| formula | space group | system | theory | average volume per atom [Å3/atom] |
|---|---|---|---|---|
| NbMoCo4 | F-43m | -3.6% biaxial strain in the (001) plane | SevenNet-0 (machine-learned potential) | 12.2 |
| ordered InGa0.5Al0.5O3 | P-6m2, hexagonal | +1.6% uniaxial strain along [0001] | SevenNet-l3i5 (machine-learned potential) | 11.7 |